Calculated properties

compound	space group	theory	volume [Å³ per atom]
Ni2C	P-3m1	r2SCAN	10.0